First-principles data

crystal	space group	system	theory	remark	specific surface energy [J/m2]
monoclinic NiPtP6(010) surface	C2/m, no. 12	-	r²SCAN	-	0.81
monoclinic Ba8Ga3(100) surface	C2/m, no. 12	-	r2SCAN+rVV10	-	0.47
rhombohedral AgPt2O4(0001) surface	R-3m, no. 166	-	r2SCAN+rVV10	-	0.26
monoclinic LiCe2Os3(001) surface	C2/m, no. 12	-	r²SCAN	-	1.07
orthorhombic Be3ZnGa4As4Te4(201) surface	P222_1, no. 17	-	r2SCAN+rVV10	-	0.70
orthorhombic AgNbO2F2(131) surface	Cmmm, no. 65	-	r²SCAN	perhaps lowered by a distortion	0.35
monoclinic Na10LiAl11O22(110) surface	Cm, no. 8	-	r²SCAN	may be polar	1.46
monoclinic TiTaVCo3Ge2Bi(10-1) surface	Cm, no. 8	without spin polarization	r²SCAN	may be polar	2.15